compound; symmetry; functional; ε(0)
Y2TaNbO8; C2; r²SCAN+D3(BJ)-ATM; 18.9